Relaxed structures from a DFT study of an O vacancy near the interface of SiO2 on the polar faces of Al0.25Ga0.75N

They can include metastable forms and reference structures, such as a clean host or a free molecule. Learned potentials proposed many of the starting structures, and made any amorphous part.

A periodic cell (Al20Ga59H6N75O72Si33, charge +1, net moment 1 μB), relaxed in HSE06:
265
Lattice="11.4786 0 0 -0.4415 11.4701 0 0.8757 -0.6175 24.9292" pbc="T T T"
N 2.22 8.72 0.336
N 8.402 7.134 0.502
N 9.339 4.103 0.627
N 0.098 6.404 0.586
N 4.555 10.983 0.556
N 6.176 4.814 0.716
N 3.247 5.636 0.679
N 5.345 7.848 0.67
N 1.802 0.289 0.782
N 7.16 1.837 0.844
N 0.971 3.316 0.796
N 10.679 9.485 0.795
N 7.707 10.247 0.815
N 10.308 1.068 0.886
N 4.057 2.606 0.912
Ga 7.958 5.336 1.232
Ga 1.871 6.939 1.225
Ga 10.206 7.649 1.203
Ga 4.04 9.225 1.189
Al 0.976 9.961 1.224
Ga 6.724 0.022 1.329
Ga 3.662 0.761 1.265
Ga 11.088 4.624 1.292
Ga 7.134 8.457 1.315
Al 0.535 1.564 1.401
Ga 8.95 2.33 1.367
Ga 2.726 3.888 1.391
Al 4.965 6.092 1.363
Al 9.414 10.791 1.398
Ga 5.834 3.091 1.475
N 1.037 9.911 3.141
N 3.653 0.793 3.238
N 11.108 4.641 3.224
N 7.968 5.391 3.208
N 1.905 6.949 3.193
N 10.21 7.654 3.165
N 7.087 8.43 3.242
N 4.036 9.165 3.177
N 6.705 0.036 3.271
N 0.569 1.582 3.265
N 8.911 2.356 3.305
N 2.744 3.94 3.316
N 4.942 6.157 3.251
N 9.376 10.738 3.266
N 5.839 3.149 3.38
Ga 1.884 0.264 3.836
Ga 0.1 6.424 3.844
Al 5.353 7.928 3.846
Al 2.316 8.696 3.842
Ga 10.713 9.443 3.817
Ga 10.26 1.072 3.881
Ga 7.146 1.825 3.939
Ga 4.055 2.595 3.916
Ga 0.968 3.379 3.902
Ga 9.328 4.157 3.893
Al 6.254 4.915 3.902
Al 3.199 5.687 3.879
Ga 8.444 7.162 3.866
Ga 7.591 10.226 3.889
Ga 4.503 10.968 3.885
N 5.347 7.979 5.748
N 1.87 0.294 5.782
N 10.247 1.078 5.811
N 0.932 3.407 5.83
N 9.378 4.178 5.834
N 6.259 4.929 5.792
N 3.169 5.709 5.776
N 0.124 6.408 5.805
N 8.455 7.2 5.809
N 2.338 8.688 5.761
N 10.704 9.466 5.76
N 7.554 10.27 5.835
N 4.53 10.967 5.848
N 7.124 1.806 5.869
N 4.048 2.607 5.851
Al 6.702 0.055 6.448
Ga 3.634 0.805 6.445
Ga 0.542 1.588 6.418
Ga 8.913 2.363 6.43
Ga 2.719 3.916 6.435
Al 11.118 4.656 6.422
Al 1.866 6.933 6.391
Ga 10.233 7.696 6.418
Al 4.077 9.209 6.412
Ga 0.987 9.979 6.401
Ga 9.363 10.747 6.397
Ga 5.828 3.149 6.477
Ga 8.01 5.422 6.499
Ga 4.946 6.201 6.486
Ga 7.111 8.467 6.463
N 6.701 0.095 8.338
N 8.905 2.368 8.347
N 11.119 4.64 8.302
N 1.871 6.922 8.289
N 4.115 9.194 8.321
N 9.367 10.752 8.325
N 3.606 0.861 8.406
N 0.57 1.562 8.355
N 5.794 3.208 8.433
N 2.757 3.889 8.373
N 10.204 7.728 8.357
N 7.077 8.456 8.419
N 0.992 10.045 8.363
N 7.963 5.414 8.45
N 4.999 6.213 8.477
Al 1.863 0.337 8.933
Ga 10.234 1.082 8.933
Ga 0.057 6.435 8.909
Ga 2.321 8.718 8.871
Ga 7.137 1.901 9.021
Al 4.06 2.658 8.952
Ga 0.973 3.372 9.001
Ga 9.351 4.147 9.003
Ga 3.219 5.656 9.031
Ga 10.677 9.5 8.996
Ga 7.592 10.262 8.958
Ga 4.514 11.004 8.96
Ga 8.444 7.209 9.085
Al 5.373 7.977 9.119
Al 6.255 4.927 9.158
N 10.233 1.116 10.835
N 4.032 2.673 10.816
N 11.573 6.474 10.825
N 2.294 8.67 10.819
N 1.872 0.343 10.869
N 0.947 3.303 10.938
N 9.373 4.108 10.914
N 7.63 10.296 10.867
N 4.486 11.001 10.942
N 7.184 1.93 10.968
N 3.151 5.706 11.019
N 8.468 7.231 11.025
N 10.709 9.553 10.983
N 6.249 4.931 11.138
N 5.313 8.067 11.085
Al 1.811 6.929 11.176
Ga 3.661 0.899 11.272
Ga 1.04 10.01 11.335
Ga 6.736 0.116 11.472
Al 0.486 1.546 11.477
Al 8.964 2.373 11.535
Ga 11.143 4.658 11.502
Ga 9.362 10.84 11.511
Al 3.928 9.301 11.613
Ga 5.755 3.081 11.692
Ga 2.687 3.867 11.685
Ga 8.115 5.404 11.695
Ga 10.261 7.719 11.701
Ga 7.171 8.555 11.66
Ga 4.916 6.243 11.828
O 11.755 1.017 13.114
O 2.968 9.631 13.081
O 6.967 0.034 13.237
O 9.356 2.22 13.217
H 2.71 3.795 13.216
O 11.406 5.136 13.226
H 10.517 7.867 13.208
O 5.074 2.352 13.274
O 8.743 5.327 13.395
O 7.536 9.019 13.402
O 9.132 11.124 13.616
O 4.857 6.362 13.663
Si 10.354 1.171 13.904
Si 7.548 10.52 13.968
Si 10.137 5.273 14.2
Si 3.201 9.499 14.694
Si 5.256 2.551 14.871
O 4.581 10.273 14.921
O 6.454 3.664 14.964
Si 4.174 6.571 15.115
O 3.335 7.958 15.106
O 10.225 6.589 15.178
O 10.242 4.06 15.265
O 10.731 1.543 15.432
O 3.045 5.423 15.366
O 1.982 10.141 15.535
O 7.113 10.689 15.517
O 3.883 3.004 15.65
O 5.735 1.22 15.664
Si 6.012 -0.352 15.86
O 1.258 3.358 15.859
Si 11.159 3.011 16.048
O 7.923 5.699 16.037
Si 2.715 4.035 16.131
Si 7.246 4.214 16.248
O 5.213 6.661 16.408
Si 9.153 6.759 16.357
O 11.014 10.034 16.471
O 8.912 8.37 16.551
Si 0.97 10.815 16.611
O 8.22 3.072 16.849
Si 9.721 9.551 17.323
O 6.097 4.419 17.381
O 5.219 10.64 17.356
O 10.704 3.032 17.616
O 2.662 4.442 17.715
O 8.768 10.808 17.707
Si 5.757 5.945 17.78
O 9.665 6.277 17.82
Si 9.168 2.994 18.164
O 1.57 10.706 18.15
O 7.113 6.448 18.58
O 10.301 9.044 18.761
O 4.561 5.904 18.869
Si 5.21 10.934 18.928
O 8.96 1.63 18.999
Si 8.601 5.861 18.968
Si 8.686 0.042 19.077
O 8.736 4.247 19.121
Si 3.431 4.768 19.09
O 4.752 0.778 19.184
O 7.143 -0.208 19.374
O 4.063 3.365 19.533
Si 1.915 -0.204 19.674
O 4.662 9.589 19.697
O 2.315 1.364 19.796
Si 3.862 1.851 19.993
O 2.53 7.981 20.186
Si 10.305 9.853 20.164
O 2.521 5.368 20.328
O 8.991 10.769 20.315
O 11.499 10.931 20.263
O 9.072 6.547 20.355
O 11.756 6.524 20.713
Si 3.45 9.239 20.689
O 2.49 10.523 20.702
Si 1.857 6.715 20.888
Si 10.317 7.072 21.209
O 10.405 8.681 21.275
O 4.346 1.895 21.527
O 5.803 -0.294 22.045
O 3.801 8.776 22.223
Si 5.204 1.08 22.586
O 10.132 6.447 22.721
O 1.919 7.036 22.653
O 11.43 4.13 23.182
O 5.361 4.213 23.161
O 6.134 8.575 23.185
O 8.72 4.018 23.323
O 2.742 4.569 23.334
O 1.492 0.718 23.422
O 10.125 1.822 23.355
O 6.339 1.875 23.429
O 7.356 6.202 23.396
Si 2.839 8.287 23.435
O 4.589 6.584 23.502
O 8.679 8.296 23.482
Ga 5.978 10.319 23.502
Ga 1.152 5.358 23.644
O 1.934 9.663 23.565
O 10.282 10.266 23.625
O 7.713 10.871 23.564
O 4.07 0.475 23.665
Si 10.135 3.368 23.743
Ga 6.975 3.641 23.706
Si 8.887 6.726 23.713
Ga 11.225 0.513 23.834
Si 4.184 5.01 23.822
Si 6.098 7.166 23.83
Si 2.65 -0.227 23.948
Si 8.798 9.802 23.981
H 1.892 2.668 24.703
H 11.473 9.001 24.711
H 7.994 1.184 24.75
H 5.061 2.03 24.832

A periodic cell (Al20Ga59H6N75O72Si33, charge +1, net moment 1 μB), relaxed in HSE06:
265
Lattice="11.4786 0 0 -0.4415 11.4701 0 0.8757 -0.6175 24.9292" pbc="T T T"
N 2.219 8.716 0.336
N 8.401 7.129 0.503
N 9.339 4.099 0.629
N 0.097 6.4 0.588
N 4.555 10.979 0.557
N 6.176 4.809 0.717
N 3.247 5.632 0.68
N 5.344 7.845 0.67
N 1.802 0.285 0.783
N 7.16 1.833 0.845
N 0.97 3.312 0.797
N 10.678 9.48 0.796
N 7.707 10.243 0.817
N 10.307 1.063 0.888
N 4.057 2.601 0.912
Ga 7.957 5.331 1.234
Ga 1.871 6.935 1.226
Ga 10.206 7.644 1.205
Ga 4.039 9.221 1.191
Al 0.976 9.957 1.226
Ga 6.724 0.018 1.33
Ga 3.662 0.756 1.266
Ga 11.088 4.62 1.293
Ga 7.133 8.453 1.317
Al 0.535 1.56 1.403
Ga 8.95 2.326 1.369
Ga 2.726 3.884 1.391
Al 4.964 6.088 1.364
Al 9.414 10.787 1.4
Ga 5.834 3.086 1.476
N 1.038 9.906 3.142
N 3.654 0.789 3.239
N 11.109 4.636 3.225
N 7.968 5.386 3.21
N 1.906 6.945 3.194
N 10.211 7.65 3.166
N 7.087 8.426 3.244
N 4.036 9.161 3.178
N 6.706 0.031 3.273
N 0.57 1.578 3.266
N 8.912 2.352 3.307
N 2.745 3.935 3.316
N 4.943 6.153 3.252
N 9.377 10.733 3.268
N 5.84 3.145 3.381
Ga 1.885 0.259 3.837
Ga 0.101 6.42 3.846
Al 5.354 7.923 3.848
Al 2.317 8.692 3.843
Ga 10.714 9.438 3.819
Ga 10.261 1.068 3.883
Ga 7.147 1.82 3.941
Ga 4.056 2.591 3.917
Ga 0.969 3.375 3.903
Ga 9.329 4.152 3.895
Al 6.255 4.911 3.904
Al 3.2 5.682 3.88
Ga 8.445 7.157 3.868
Ga 7.592 10.221 3.891
Ga 4.505 10.964 3.886
N 5.349 7.974 5.749
N 1.872 0.289 5.783
N 10.249 1.073 5.813
N 0.934 3.403 5.831
N 9.379 4.173 5.836
N 6.261 4.924 5.793
N 3.17 5.704 5.777
N 0.125 6.403 5.807
N 8.457 7.195 5.811
N 2.34 8.683 5.762
N 10.705 9.461 5.761
N 7.556 10.265 5.836
N 4.532 10.962 5.849
N 7.126 1.802 5.871
N 4.05 2.603 5.852
Al 6.705 0.051 6.45
Ga 3.635 0.801 6.445
Ga 0.544 1.583 6.42
Ga 8.915 2.358 6.432
Ga 2.721 3.911 6.435
Al 11.12 4.651 6.424
Al 1.868 6.929 6.392
Ga 10.235 7.691 6.42
Al 4.079 9.205 6.413
Ga 0.988 9.974 6.402
Ga 9.365 10.742 6.399
Ga 5.83 3.144 6.478
Ga 8.013 5.417 6.501
Ga 4.949 6.196 6.487
Ga 7.113 8.462 6.465
N 6.705 0.091 8.34
N 8.908 2.363 8.349
N 11.121 4.635 8.304
N 1.874 6.917 8.29
N 4.118 9.19 8.322
N 9.37 10.746 8.327
N 3.609 0.857 8.406
N 0.574 1.557 8.357
N 5.798 3.203 8.434
N 2.76 3.884 8.373
N 10.207 7.723 8.36
N 7.08 8.452 8.421
N 0.994 10.041 8.363
N 7.967 5.409 8.453
N 5.002 6.208 8.477
Al 1.867 0.332 8.935
Ga 10.237 1.077 8.936
Ga 0.059 6.429 8.91
Ga 2.323 8.714 8.87
Ga 7.141 1.896 9.024
Al 4.063 2.652 8.951
Ga 0.976 3.367 9.003
Ga 9.354 4.141 9.007
Ga 3.222 5.651 9.029
Ga 10.682 9.496 9
Ga 7.596 10.258 8.961
Ga 4.517 11.001 8.96
Ga 8.447 7.204 9.087
Al 5.375 7.972 9.119
Al 6.258 4.922 9.158
N 10.237 1.11 10.837
N 4.035 2.67 10.815
N 11.576 6.468 10.827
N 2.298 8.665 10.817
N 1.878 0.338 10.87
N 0.949 3.298 10.941
N 9.376 4.102 10.918
N 7.635 10.291 10.87
N 4.492 10.999 10.942
N 7.19 1.926 10.971
N 3.154 5.701 11.017
N 8.471 7.226 11.028
N 10.716 9.549 10.987
N 6.251 4.925 11.138
N 5.315 8.062 11.086
Al 1.815 6.924 11.171
Ga 3.666 0.896 11.278
Ga 1.047 10.007 11.346
Ga 6.741 0.112 11.473
Al 0.491 1.539 11.479
Al 8.971 2.365 11.543
Ga 11.146 4.653 11.506
Ga 9.368 10.835 11.516
Al 3.931 9.299 11.605
Ga 5.757 3.074 11.691
Ga 2.691 3.863 11.684
Ga 8.117 5.398 11.696
Ga 10.265 7.714 11.701
Ga 7.174 8.551 11.662
Ga 4.918 6.237 11.826
O 11.764 1 13.111
O 2.959 9.645 13.067
O 6.975 0.035 13.238
O 9.372 2.206 13.223
H 2.713 3.794 13.215
O 11.402 5.135 13.23
H 10.519 7.862 13.21
O 5.068 2.337 13.269
O 8.738 5.314 13.398
O 7.534 9.014 13.405
O 9.138 11.113 13.622
O 4.862 6.347 13.662
Si 10.371 1.156 13.912
Si 7.551 10.516 13.97
Si 10.132 5.264 14.203
Si 3.202 9.498 14.675
Si 5.247 2.539 14.867
O 4.585 10.263 14.906
O 6.447 3.649 14.959
Si 4.172 6.562 15.109
O 3.334 7.952 15.08
O 10.21 6.584 15.182
O 10.239 4.052 15.268
O 10.751 1.531 15.438
O 3.039 5.42 15.364
O 1.983 10.15 15.531
O 7.108 10.683 15.518
O 3.879 3.002 15.645
O 5.726 1.211 15.662
Si 6.006 -0.36 15.855
O 1.256 3.353 15.863
O 7.907 5.683 16.033
Si 11.158 3.003 16.051
Si 2.712 4.031 16.13
Si 7.233 4.199 16.247
O 5.203 6.658 16.407
Si 9.131 6.743 16.356
O 11.008 9.981 16.493
O 8.866 8.349 16.559
O 8.21 3.062 16.85
Si 1.118 9.789 16.872
Si 9.684 9.525 17.327
O 5.204 10.629 17.349
O 6.082 4.41 17.377
O 10.697 3.03 17.617
O 2.66 4.44 17.713
O 8.754 10.796 17.702
Si 5.748 5.937 17.777
O 9.653 6.263 17.817
O 1.56 10.776 18.118
Si 9.162 2.987 18.163
O 7.105 6.436 18.578
O 10.266 9.02 18.77
O 4.555 5.9 18.87
Si 5.196 10.932 18.92
O 8.956 1.621 18.996
Si 8.592 5.85 18.969
Si 8.675 0.037 19.072
O 8.726 4.237 19.124
Si 3.424 4.765 19.091
O 4.738 0.775 19.178
O 7.13 -0.209 19.363
O 4.053 3.362 19.536
Si 1.902 -0.201 19.662
O 4.648 9.588 19.692
O 2.303 1.363 19.804
Si 3.852 1.846 19.992
O 2.521 7.98 20.185
Si 10.285 9.845 20.168
O 11.487 10.913 20.243
O 2.512 5.367 20.327
O 8.974 10.764 20.314
O 9.065 6.539 20.355
O 11.749 6.525 20.713
Si 3.439 9.24 20.689
O 2.474 10.52 20.693
Si 1.85 6.713 20.888
Si 10.308 7.066 21.21
O 10.39 8.676 21.28
O 4.344 1.888 21.525
O 5.802 -0.3 22.044
O 3.795 8.776 22.221
Si 5.202 1.075 22.585
O 10.126 6.44 22.721
O 1.915 7.032 22.653
O 11.428 4.126 23.182
O 5.359 4.209 23.162
O 6.13 8.571 23.184
O 8.719 4.013 23.325
O 2.741 4.564 23.334
O 1.49 0.714 23.423
O 10.124 1.818 23.357
O 6.337 1.87 23.428
O 7.353 6.198 23.397
Si 2.836 8.283 23.436
O 4.586 6.58 23.502
O 8.676 8.291 23.487
Ga 5.977 10.315 23.503
Ga 1.151 5.353 23.646
O 1.93 9.659 23.567
O 10.281 10.262 23.626
O 7.712 10.866 23.565
O 4.069 0.469 23.664
Si 10.133 3.364 23.744
Ga 6.973 3.636 23.706
Si 8.884 6.721 23.716
Ga 11.224 0.508 23.837
Si 4.182 5.006 23.823
Si 6.096 7.163 23.831
Si 2.648 -0.231 23.949
Si 8.797 9.797 23.984
H 1.891 2.664 24.704
H 11.472 8.996 24.712
H 7.995 1.18 24.752
H 5.061 2.025 24.832

A periodic cell (Al20Ga59H6N75O72Si33), relaxed in HSE06:
265
Lattice="11.4786 0 0 -0.4415 11.4701 0 0.8757 -0.6175 24.9292" pbc="T T T"
N 8.502 7.179 0.485
N 2.309 8.836 0.454
N 4.624 11.07 0.597
N 9.407 4.158 0.695
N 3.301 5.717 0.729
N 0.168 6.445 0.719
N 5.429 7.935 0.695
N 6.244 4.895 0.751
N 1.887 0.417 0.873
N 10.374 1.137 0.942
N 7.227 1.906 0.879
N 1.039 3.393 0.861
N 10.762 9.566 0.85
N 7.785 10.325 0.856
N 4.139 2.694 0.961
Ga 10.299 7.714 1.237
Ga 4.099 9.303 1.22
Ga 3.748 0.849 1.326
Ga 11.159 4.699 1.349
Ga 8.034 5.411 1.253
Ga 1.928 7.034 1.276
Ga 7.226 8.511 1.308
Al 1.061 10.064 1.281
Ga 6.793 0.086 1.36
Ga 9.015 2.395 1.417
Ga 2.793 3.973 1.433
Al 5.024 6.176 1.381
Al 9.491 10.856 1.441
Al 0.597 1.654 1.466
Ga 5.912 3.173 1.508
N 8.039 5.451 3.244
N 10.279 7.721 3.216
N 4.112 9.228 3.224
N 1.108 9.983 3.202
N 6.777 0.088 3.309
N 3.731 0.855 3.296
N 0.631 1.643 3.328
N 11.174 4.691 3.293
N 5.011 6.22 3.282
N 1.977 7.014 3.262
N 7.165 8.484 3.259
N 9.449 10.794 3.314
N 8.978 2.406 3.358
N 5.914 3.207 3.419
N 2.812 3.998 3.366
Ga 1.954 0.326 3.881
Ga 10.328 1.123 3.932
Ga 1.035 3.437 3.95
Ga 9.395 4.212 3.928
Al 6.324 4.978 3.923
Al 3.266 5.75 3.913
Ga 0.169 6.483 3.878
Ga 8.518 7.223 3.896
Al 5.428 7.99 3.867
Al 2.389 8.759 3.885
Ga 10.788 9.501 3.863
Ga 7.664 10.273 3.917
Ga 4.577 11.019 3.924
Ga 7.213 1.873 3.973
Ga 4.126 2.656 3.952
N 1.942 0.337 5.826
N 6.329 4.972 5.819
N 3.237 5.755 5.815
N 8.527 7.246 5.849
N 5.419 8.025 5.78
N 2.408 8.737 5.813
N 10.78 9.51 5.812
N 10.323 1.109 5.867
N 7.194 1.836 5.907
N 4.117 2.647 5.891
N 0.999 3.441 5.88
N 9.445 4.213 5.874
N 0.19 6.451 5.853
N 7.627 10.307 5.876
N 4.601 11.005 5.889
Al 1.932 6.981 6.424
Ga 9.435 10.777 6.448
Al 6.768 0.083 6.486
Ga 3.702 0.837 6.482
Ga 0.621 1.619 6.472
Ga 8.985 2.395 6.456
Ga 5.9 3.185 6.487
Ga 2.784 3.957 6.456
Al 11.187 4.694 6.453
Ga 8.084 5.463 6.515
Ga 5.015 6.247 6.501
Ga 10.307 7.742 6.46
Ga 7.178 8.505 6.497
Al 4.146 9.251 6.453
Ga 1.06 10.029 6.456
N 11.187 4.662 8.337
N 1.935 6.958 8.328
N 6.761 0.1 8.383
N 3.674 0.877 8.438
N 0.653 1.57 8.415
N 8.98 2.379 8.374
N 5.869 3.221 8.441
N 2.813 3.914 8.391
N 10.281 7.767 8.407
N 4.181 9.225 8.369
N 1.071 10.087 8.421
N 9.442 10.76 8.386
N 8.04 5.44 8.466
N 5.064 6.241 8.495
N 7.136 8.476 8.463
Al 4.119 2.67 8.937
Ga 0.122 6.458 8.935
Ga 2.385 8.757 8.923
Al 1.957 0.36 9.049
Ga 10.312 1.096 8.967
Ga 7.21 1.902 9.02
Ga 1.035 3.383 9.033
Ga 9.419 4.159 9.014
Ga 3.281 5.679 9.03
Ga 7.66 10.276 9.002
Ga 4.563 11.032 9.029
Al 6.325 4.945 9.129
Ga 8.517 7.235 9.102
Ga 10.783 9.532 9.078
Al 5.425 8.001 9.153
N 4.088 2.716 10.773
N 10.299 1.108 10.87
N 9.436 4.096 10.925
N 0.159 6.48 10.858
N 2.361 8.682 10.861
N 7.693 10.283 10.921
N 1.989 0.375 11.001
N 7.255 1.903 10.969
N 0.991 3.298 10.978
N 3.207 5.713 11.015
N 8.536 7.237 11.043
N 4.527 11.008 11.025
N 6.322 4.92 11.084
N 5.343 8.067 11.15
N 10.831 9.572 11.078
Al 1.879 6.945 11.174
Ga 6.793 0.104 11.523
Ga 3.796 0.99 11.483
Al 9.023 2.359 11.544
Ga 11.2 4.665 11.514
Ga 9.434 10.823 11.529
Al 0.546 1.527 11.552
Ga 5.823 3.074 11.57
Ga 2.748 3.881 11.644
Ga 1.177 10.04 11.6
Ga 8.164 5.399 11.654
Ga 10.335 7.73 11.733
Ga 7.22 8.533 11.687
Al 3.938 9.318 11.668
Ga 4.982 6.198 11.793
O 5.083 1.998 13.03
O 2.615 9.706 13.148
O 11.7 0.919 13.161
O 9.312 2.12 13.235
H 2.794 3.76 13.166
O 11.386 5.146 13.248
O 6.927 -0.085 13.292
H 10.544 7.84 13.252
O 8.698 5.255 13.37
O 7.518 8.909 13.456
O 5.028 5.966 13.614
O 9.067 11.031 13.748
Si 10.29 1.066 13.948
Si 7.485 10.399 14.047
Si 10.085 5.234 14.178
O 3.365 7.667 14.546
Si 5.212 2.276 14.638
Si 2.989 9.218 14.715
O 6.391 3.407 14.785
Si 4.181 6.316 14.937
O 4.335 10.062 14.93
O 3.743 2.717 15.149
O 10.17 3.993 15.203
O 3.002 5.226 15.213
O 10.094 6.54 15.173
O 5.614 1.016 15.548
O 10.639 1.453 15.476
O 6.887 10.455 15.563
O 1.166 3.227 15.662
Si 2.693 3.751 15.806
O 7.757 5.568 15.898
O 1.935 9.313 15.946
Si 5.346 10.918 15.853
Si 11.082 2.946 15.989
Si 7.132 4.055 16.078
O 5.058 6.537 16.323
Si 8.947 6.646 16.287
O 8.628 8.237 16.539
O 8.159 2.999 16.738
O 10.988 9.447 16.734
O 5.945 4.244 17.168
Si 1.021 9.162 17.322
O 4.855 10.599 17.349
O 2.965 3.819 17.375
Si 9.496 9.329 17.38
O 10.65 3.061 17.557
O 8.679 10.717 17.618
Si 5.6 5.741 17.669
O 9.48 6.16 17.739
Si 9.1 2.959 18.066
O 1.46 10.409 18.307
O 6.933 6.257 18.492
Si 3.09 4.669 18.72
O 4.397 5.634 18.73
O 8.929 1.573 18.849
O 1.823 5.685 18.827
Si 5.376 -0.396 18.89
Si 8.501 0.031 18.925
Si 8.445 5.762 18.922
O 9.846 8.878 18.898
O 6.923 -0.049 19.104
O 4.519 0.974 19.094
O 8.607 4.151 19.063
Si 1.347 7.221 19.136
Si 1.689 -0.389 19.783
O 3.292 3.479 19.799
O 4.45 9.817 19.807
O 2.107 1.167 19.91
O 2.598 7.925 19.898
Si 3.564 1.901 20.049
O 11.585 6.973 20.206
Si 9.943 9.846 20.205
O 11.187 10.866 20.186
O 8.927 6.487 20.277
O 8.651 10.791 20.258
Si 3.27 9.156 20.706
O 2.149 10.309 20.876
Si 10.201 7.148 21.034
O 10.034 8.731 21.348
O 4.322 1.925 21.476
O 5.78 -0.225 22.099
O 3.633 8.628 22.203
O 10.109 6.478 22.545
Si 5.227 1.194 22.58
O 5.369 4.231 23.225
O 6.136 8.657 23.184
O 11.483 4.295 23.298
O 1.568 7.317 23.262
O 10.213 1.93 23.39
O 6.425 1.968 23.358
O 8.79 4.119 23.399
O 2.769 4.712 23.355
O 7.404 6.272 23.396
O 1.546 0.867 23.515
Si 2.724 8.373 23.546
Ga 6.021 10.401 23.53
O 8.21 -0.557 23.585
O 4.679 6.632 23.562
O 8.731 8.335 23.583
O 10.338 10.353 23.646
O 4.118 0.695 23.729
Ga 7.024 3.733 23.727
Ga 1.207 5.576 23.693
Si 8.966 6.75 23.668
O 2.058 9.865 23.682
Si 10.217 3.472 23.808
Si 6.158 7.25 23.848
Ga 11.281 0.597 23.892
Si 4.216 5.093 23.857
Si 2.729 -0.049 24.043
Si 8.866 9.859 24.018
H 8.069 1.258 24.785
H 1.942 2.755 24.767
H 11.581 9.045 24.76
H 5.109 2.107 24.878
